{"formula": "In-Ga-Zn oxide (amorphous, 3:2:1 metal atomic ratio)", "case": "O atom (neighbours Ga at 1.90 Å (which has 5 O), Zn at 1.99 Å (5 O), In at 2.10 Å (6 O); 2.47 Å from the defect) at an O vacancy (charge 0; the missing O was bonded to 1 In and 2 Ga; nearest metals Ga at 1.5 Å, Ga at 1.7 Å, In at 2.7 Å, Ga at 3.3 Å and Zn at 3.6 Å)", "xc": "r²SCAN with half a core hole", "remark": "such values missed their lab check; a learned potential made the glass", "O K-edge absorption onset shift relative to the same atom without the defect [eV]": -0.26, "O K-edge absorption centroid shift relative to the same atom without the defect [eV]": -0.52}
{"formula": "amorphous indium-gallium oxide (3:1 In:Ga)", "case": "O atom (neighbours Ga at 1.91 Å (which has 5 O), In at 2.07 Å (5 O), In at 2.17 Å (5 O); 2.17 Å from the defect) at an O vacancy (charge 0; the missing O was bonded to 3 In and 1 Ga; nearest metals In at 1.8 Å, In at 2.0 Å, Ga at 2.1 Å, In at 2.7 Å and Ga at 3.7 Å)", "xc": "r²SCAN with a full core hole", "remark": "such values missed their lab check; a learned potential made the glass; it may ionize in a larger cell", "O K-edge absorption onset shift relative to the same atom without the defect [eV]": -0.30, "O K-edge absorption centroid shift relative to the same atom without the defect [eV]": -0.46}
{"formula": "amorphous indium-gallium oxide (1:5 In:Ga)", "case": "O atom (neighbours Ga at 1.87 Å (which has 4 O), Ga at 1.88 Å (4 O), Ga at 1.97 Å (4 O); 1.99 Å from the defect) at an O vacancy (charge +2; the missing O was bonded to 1 In and 2 Ga; nearest metals Ga at 2.1 Å, Ga at 2.3 Å, In at 2.4 Å, Ga at 3.1 Å and Ga at 3.2 Å)", "xc": "r²SCAN with half a core hole", "remark": "such values missed their lab check; a learned potential made the glass; includes a lasting rearrangement of the glass", "O K-edge absorption onset shift relative to the same atom without the defect [eV]": 0.35, "O K-edge absorption centroid shift relative to the same atom without the defect [eV]": -0.06}
{"formula": "amorphous In-Ga oxide (In:Ga = 2:1)", "case": "O atom (of a hydroxyl; neighbours In at 2.10 Å (which has 6 O), In at 2.12 Å (6 O); H at 0.982 Å; 0.98 Å from the defect) at interstitial H (charge +1; as a hydroxyl; nearest metals In at 2.5 Å, In at 2.5 Å, In at 2.6 Å, In at 2.9 Å and Ga at 3.0 Å)", "xc": "r²SCAN with a full core hole", "remark": "such values missed their lab check; a learned potential made the glass", "O K-edge absorption onset shift relative to the same atom without the defect [eV]": 1.32, "O K-edge absorption centroid shift relative to the same atom without the defect [eV]": 0.71}
{"formula": "amorphous Ga-Zn oxide (Ga:Zn = 5:1)", "case": "O atom (of a hydroxyl; neighbours Ga at 1.83 Å (which has 4 O), Ga at 2.06 Å (5 O); H at 0.973 Å; 0.97 Å from the defect) at interstitial H (charge +1; as a hydroxyl; nearest metals Ga at 2.4 Å, Zn at 2.6 Å, Ga at 2.6 Å, Zn at 3.1 Å and Ga at 3.1 Å)", "xc": "r²SCAN with a full core hole", "remark": "such values missed their lab check; a learned potential made the glass; includes a lasting rearrangement of the glass", "O K-edge absorption onset shift relative to the same atom without the defect [eV]": 1.44, "O K-edge absorption centroid shift relative to the same atom without the defect [eV]": 1.05}
{"formula": "In-Ga-Zn oxide (amorphous, 2:3:1 metal atomic ratio)", "case": "O atom (neighbours Ga at 1.82 Å (which has 4 O), Ga at 1.86 Å (4 O), Zn at 1.91 Å (3 O); 3.62 Å from the defect) at an O vacancy (charge 0; the missing O was bonded to 2 Ga and 1 Zn; nearest metals Ga at 0.9 Å, Ga at 2.0 Å, Zn at 2.2 Å, Zn at 2.9 Å and Ga at 3.2 Å)", "xc": "r²SCAN with half a core hole", "remark": "such values missed their lab check; a learned potential made the glass; includes a lasting rearrangement of the glass", "O K-edge absorption onset shift relative to the same atom without the defect [eV]": 0.07, "O K-edge absorption centroid shift relative to the same atom without the defect [eV]": -0.06}
{"formula": "amorphous indium-gallium oxide (1:2 In:Ga)", "case": "O atom (of a hydroxyl; neighbours Ga at 1.89 Å (which has 5 O), In at 2.22 Å (6 O); H at 0.995 Å; 0.99 Å from the defect) at interstitial H (charge +1; as a hydroxyl; nearest metals Ga at 2.4 Å, Ga at 2.5 Å, In at 2.6 Å, In at 2.9 Å and In at 3.1 Å)", "xc": "LAK with a full core hole on r²SCAN geometries", "remark": "such values missed their lab check; a learned potential made the glass", "O K-edge absorption onset shift relative to the same atom without the defect [eV]": 1.16, "O K-edge absorption centroid shift relative to the same atom without the defect [eV]": 1.25}